Calculated properties

DFT-r2SCAN gives ordered Ga0.2Al0.8P (space group #82) (+1% equibiaxial strain in (110), other strain components zero) a static permittivity of 10.0.

DFT-r2SCAN predicts that Sr2ScBiO6 (space group #148) has a static permittivity of 33.5.